1. Nb<sub>4</sub>STe [Imma]: r2SCAN+D3(BJ) average nearest-neighbor distance around S (CN = 5) 2.544 Å
2. S<sub>3</sub>SeZr<sub>6</sub> [Amm2]: r2SCAN+D3(BJ) average nearest-neighbor distance around S (CN = 5) 2.641 Å
3. Ba2Ag5BiSe5S [Cm]: r2SCAN meta-GGA average nearest-neighbor distance around S (CN = 5) 3.018 Å, average nearest-neighbor distance around Se (CN = 5) 2.856 Å